DFT results

ZnInGaO4 (R3m, rhombohedral), Fe-on-Ga substitution, ordered supercell, q = 0, 5 unpaired spins, defect density 1e20 cm⁻³ | PBEsol (partly with r²SCAN force constants) + T-matrix and Boltzmann transport (remark: the same calculation in r2SCAN missed its lab check; leaves out scattering by the defect's spin or reorientation; the real, disordered material conducts heat much less well) | mean defect scattering rate of 2 THz phonons 0.31 ns⁻¹
AlN, Cr-on-Al substitution, charge state -1, 4 unpaired electrons, free-carrier scattering neglected, defect concentration 1 × 10²⁰ cm⁻³ | PBEsol (partly with r²SCAN force constants) + T-matrix and Boltzmann transport (remark: the same calculation in r2SCAN missed its lab check on dopants that give free carriers; the defect's scattering is probably a little low; leaves out scattering by the defect's spin or reorientation; sensitive to a small gap between the defect's levels) | mean defect scattering rate of 2 THz phonons 5.3 ns⁻¹ | mean defect scattering rate of 3 THz phonons 380 ns⁻¹ | mean defect scattering rate of 4 THz phonons 78 ns⁻¹ | mean defect scattering rate of 6 THz phonons 110 ns⁻¹ | mean defect scattering rate of 8 THz phonons 99 ns⁻¹ | mean defect scattering rate of 12 THz phonons 110 ns⁻¹